AlIn$_4$P$_3$Sb$_2$ [I-4m2], (100) face, 4.3 Å slab / AM05 / ionization potential (IP): 4.6 eV
Pb$_5$STe$_4$ [C2/m], (010) face, 6.7 Å slab / rev-vdW-DF2 / ionization potential (IP): 4.4 eV
Pt$_2$HfS$_6$ [R-3], 2D sheet, 3 layers thick / HSE06+D3 / ionization potential (IP): 6.8 eV
LiC$_2$HO$_2$ [P-1], (010) face, 14.1 Å slab / vdW-DF-C09 / ionization potential (IP): 6.2 eV
AlGa$_4$PSb$_4$ [Imm2], (100) face, 8.5 Å slab / rev-vdW-DF2 / ionization potential (IP): 4.6 eV
Mg3SSe2 [Immm], (100) surface, 3.8 Å film / GGA-PBEsol / ionization potential (IP): 5.5 eV
SnP$_2$O$_6$F$_2$ [P-3], 2D sheet, 1-layer slab / r²SCAN / ionization potential (IP): 9.0 eV
MoCaBa$_2$O$_6$ [C2/m], (010) face, 11.7 Å slab / HSE / ionization potential (IP): 5.9 eV
tetragonal NbYO$_4$ [I4$_1$/a], (001) face, 8.2 Å slab / SCAN+rVV10 / ionization potential (IP): 7.6 eV
Ge$_2$Sb$_2$SeTe$_4$ [Cm], (010) face, 8.9 Å slab / DFT-LDA / ionization potential (IP): 4.8 eV
LuFrS$_2$ [R-3m], (11-20) face, 6.0 Å slab / r²SCAN / ionization potential (IP): 3.9 eV
FeCa$_2$N$_2$ [C2/m], (001) face, 16.9 Å slab / HSE (remark: not the ground state) / ionization potential (IP): 2.2 eV
MnTeMoO$_6$, 2D sheet / r²SCAN / ionization potential (IP): 6.4 eV
Ba2SiO2S2 [P21/m], (010) surface, 15.1 Å film / HSE / ionization potential (IP): 6.1 eV
CoO8Cl2 [R-3], sheet, 1 layer / DFT-LDA / ionization potential (IP): 7.2 eV
InCdRbCl$_6$ [P312], (11-20) face, 13.3 Å slab / DFT-LDA / ionization potential (IP): 7.5 eV